DFT results

LDA gives the (10-10) surface of In3Al3P3Sb2As in P31m (6.3 Å film) (remark: doubtful: it includes the strain energy of another functional's geometry) a surface energy of 0.59 J/m².

r²SCAN gives the (11-20) surface of MgCd3Te4 in R3m (6.9 Å film) (remark: doubtful: it includes the strain energy of another functional's geometry) a surface energy of 0.32 J/m².